compound  symmetry  functional  electrons per atom (filled shells, Ag 4d)  band centre from the valence band top (filled shells, Ag 4d) [eV]  electrons per atom (filled shells, La 5d)  electrons per atom (filled shells, La 4f)  band centre from the valence band top (filled shells, La 4f) [eV]  electrons per atom (filled shells, Al 3p)
lanthanum silver aluminum selenide La2AgAlSe5  Cmc21  r2SCAN+rVV10  9.9  -3.11  1.8  0.2  -1.44  1.7